First-principles data

| Compound | Space group | Case | Functional | Remark | Result |
|---|---|---|---|---|---|
| Al7Pd2Hf3 | C2/m, monoclinic | neutral vacant Hf site (16-fold site), 36 atoms/cell | r2SCAN | - | average DOS within approximately ±0.4 eV of the Fermi level 0.298 states/eV per atom |
| L12 In3Yb | - | (111) slab, film 5.3 angstroms in thickness | WC | doubtful: it includes the strain energy of another functional's geometry | surface energy σ 0.74 J/m2 |